Simulation summary

At the PBEsol on r2SCAN+rVV10 geometries level, the perovskite polymorph of BaZrO3 ((001) film at 0% biaxial strain, space group I4/mcm, pseudocubic axes a ≤ b) (remark: not checked against measurements; its symmetry isn't settled) shows an avg. Ba Born effective charge (BEC, aa component) of 2.74 e, a bb component of the Born effective charge tensor averaged over Ba sites of 2.74 e, a mean Born effective charge Z*cc of Ba of 2.76 e, an avg. Zr Born effective charge (BEC, aa component) of 6.10 e, a bb component of the Born effective charge tensor averaged over Zr sites of 6.10 e and a mean Born effective charge Z*cc of Zr of 6.11 e.